Ba2Pd6SnP [R-3m], V_Ba^0 center, 30-atom cell, μi = μi(pure element) by PET-OMAD-S (machine-learned potential) → energy of formation 3.62 eV
Ca2Pd3Sb4 [I4/mmm], Sb_Pd^0 center (site 3 of 3), 36-atom cell, μi = μi(pure element) by rev-vdW-DF2 (remark: doubtful: it includes the strain energy of another functional's geometry) → energy of formation 2.20 eV
Y2CuO4 (110) surface [Cmce], t_film = 7.4 Å by SevenNet-l3i5 (machine-learned potential) → surface energy 1.38 J m-2
Mg6AgAl [Fmmm] by PET-OMat-S (machine-learned potential) → volume per atom 20.9 Å3/atom
La4AgAuSi4 [Cm] by PBEsol → computed band gap 0.00 eV
BiO2 [C2/c], (001) surface, 11.9 Å film by SevenNet-0 (machine-learned potential) → surface energy 0.82 J m-2
HfAuIn (11-20) surface [P-6m2], t_film = 11.7 Å by r²SCAN+rVV10 → surface energy 1.58 J m-2
Sr6Rh2Ag (11-20) surface [P-31m], t_film = 11.0 Å by r²SCAN → computed band gap 0.00 eV
Mg2Cd4S3Se3 [P3m1], Se_i^0 center, supercell of 36 atoms by r²SCANh → computed widest band gap in the vicinity of the Fermi level 1.350 eV, computed energy gap between occupied and unoccupied states 1.350 eV
HfRu3C [Pm-3m], V_C^0 center, 40-atom cell, μi = μi(pure element) by HSE06 (remark: doubtful: it includes the strain energy of another functional's geometry) → energy of formation 0.90 eV
PdCu4In [F-43m], neutral Pd-on-In antisite, 24-atom cell, from the pure elements by rev-vdW-DF2 (remark: doubtful: it includes the strain energy of another functional's geometry) → energy of formation 0.13 eV
chalcopyrite ZnSnP2 [I-42d], Mg_Sn center, 1 out of 10 by LDA+U → maximum local spin moment 0.001 μ_B
ScAlGe (100) surface [C2/m], t_film = 16.4 Å by PBEsol → DOS within ~0.2 eV of EF 0.497 states/eV per atom
TiMo2 (0001) surface [P-3m1], t_film = 8.3 Å by HSE03 → DOS within ~0.2 eV of EF 0.874 states/eV per atom
CaTiGe2O7 [C2], P_O center (site 2 of 4), 1 out of 21 by TM (remark: doubtful: it includes the strain energy of another functional's geometry) → energy of substitution 5.86 eV
CaPdIn5 [P4/mmm], In_Ca^0 center, 28-atom cell, μi = μi(pure element) by r²SCAN+SOC (remark: doubtful: it includes the strain energy of another functional's geometry) → energy of formation 2.54 eV